First-principles data

According to r2SCAN, TaCo₄Be₃ (P4/mmm) has a total magnetic moment per atom of 0.00 Bohr magnetons per atom.

At the r2SCAN level, HfZrSeS₅ (Pm) shows a total magnetic moment per atom of 0.00 Bohr magnetons per atom.

At the r2SCAN level, Ti₂TcHg (P4/mmm) shows a total magnetic moment per atom of 0.00 Bohr magnetons per atom.

At the r²SCAN+U level, V₂Mo₂O₁₁ (C2/m) shows a total magnetic moment per atom of 0.00 Bohr magnetons per atom.

According to r2SCAN, CaCu5-type YNi₅ has a total magnetic moment per atom of 0.32 Bohr magnetons per atom.

At the r²SCAN+rVV10 level, wurtzite lanthanum mononitride (P6₃mc) shows a total magnetic moment per atom of 0.00 Bohr magnetons per atom.

According to r2SCAN, Sr₃Al₃N₅ (P1̄) has a total magnetic moment per atom of 0.00 Bohr magnetons per atom.

At the r²SCAN+rVV10 level, Ba₂Ca₂Sb₂O (I4/mmm) shows a total magnetic moment per atom of 0.00 Bohr magnetons per atom.

At the r2SCAN level, Li₃MoO₄ (Pmmn) shows a total magnetic moment per atom of 0.00 Bohr magnetons per atom.

At the HSE06+D3 level, GeSeS (P21/c) shows a total magnetic moment per atom of 0.00 Bohr magnetons per atom.

According to r2SCAN, ZrBe₃ (Pmmn) has a total magnetic moment per atom of 0.00 Bohr magnetons per atom.

At the HSE06+D3 level, BaCoSiO₄ (barium cobalt orthosilicate) (P6₃) shows a total magnetic moment per atom of 0.00 Bohr magnetons per atom.

At the r2SCAN level, Ra₂CoNi₄Ge₄ (C2/m) (remark: the magnetic order is undecided) shows a total magnetic moment per atom of 0.15 Bohr magnetons per atom.

According to r2SCAN, InSbS₄ (P2/m) has a total magnetic moment per atom of 0.00 Bohr magnetons per atom.

At the r2SCAN level, Sc₂ZnN (Cmcm) shows a total magnetic moment per atom of 0.00 Bohr magnetons per atom.

At the r²SCAN+U level, FeTa2S6 (P1) shows a total magnetic moment per atom of 0.00 Bohr magnetons per atom.

According to r²SCAN+rVV10, AlS (aluminium monosulfide) (R3m) has a total magnetic moment per atom of 0.00 Bohr magnetons per atom.

According to r2SCAN, Th₃PS₂ (Immm) has a total magnetic moment per atom of 0.00 Bohr magnetons per atom.

At the r2SCAN level, β-Mn₃Al₉Si shows a total magnetic moment per atom of 0.41 Bohr magnetons per atom.

At the r²SCAN+U level, Ni₇(TeO₃)₆Cl₂ (R3̄) shows a total magnetic moment per atom of 0.00 Bohr magnetons per atom.

According to r2SCAN, Ba2Nb2O7 (Cmcm) has a total magnetic moment per atom of 0.00 Bohr magnetons per atom.

According to PBEsol, MnFe₂Co₃ (P4/mmm) has a total magnetic moment per atom of 2.26 Bohr magnetons per atom.

According to r2SCAN, Y₂SeS (R3m) has a total magnetic moment per atom of 0.00 Bohr magnetons per atom.

At the r2SCAN level, NiSbO₄ (I4₁md) shows a total magnetic moment per atom of 0.17 Bohr magnetons per atom.

At the r²SCAN+rVV10 level, CdGaSbTe (R3m) shows a total magnetic moment per atom of 0.00 Bohr magnetons per atom.

According to HSE06, blossite (copper divanadate) has a total magnetic moment per atom of 0.00 Bohr magnetons per atom.

At the r2SCAN level, Nb₂Se₂S (P2₁/m) shows a total magnetic moment per atom of 0.00 Bohr magnetons per atom.

At the r2SCAN level, Ca3PN (Pm-3m) shows a total magnetic moment per atom of 0.00 Bohr magnetons per atom.

At the HSE06 level, orthorhombic distrontium germanide shows a total magnetic moment per atom of 0.00 Bohr magnetons per atom.

At the r²SCAN+rVV10 level, rock-salt LaS (Fm-3m) shows a total magnetic moment per atom of 0.00 Bohr magnetons per atom.

According to r2SCAN, Ca₂GeSiN₄ (I4̄2m) has a total magnetic moment per atom of 0.00 Bohr magnetons per atom.

At the r2SCAN level, SrCaF4 (Cmc21) shows a total magnetic moment per atom of 0.00 Bohr magnetons per atom.